- single K atom on S-deficient freestanding monolayer 1H-MoS2, two neighbouring S atoms removed from the top surface, adsorbed from above: r2SCAN+rVV10 Q_B(K) 0.88 e, Hirshfeld magnetic moment of K 0.01 μB, total magnetic moment 1 μB, minimum K–S distance 3.33 angstrom, minimum K–Mo distance 3.71 angstrom
- Re2Al in I4/mmm, aluminum atoms randomly occupying rhenium lattice sites, Re-site fraction 9%, overall site fraction 6.2/100, no phonons, direction-averaged: PBEsol + Kubo-Greenwood (remark: not checked against measurements) residual resistivity ρ_0 175 uOhm cm, ratio of residual resistivity ρ_0 to defect content 28 μΩ cm per % of sites